{"compound": "interstitial H near the interface of SiO2 on 4H-SiC(11-20)", "system": "1.8 Å into the amorphous SiO2 from interface 1, bonded to 1 O at charge +1, bonded to 1 O at charge -1", "method": "HISS", "remark": "one site in one model; a metastable level in HSE06; its rebonding leaves an atom further out short of a bond; the defect moves or rebonds away from this site; the H stays a proton, with its electrons on the stack's own atoms; its depth differs with its charge; the same calculation in HSE06 missed its lab check", "thermodynamic charge-state transition energy (+1/0) measured from the valence band top of 4H-SiC [eV]": 2.46}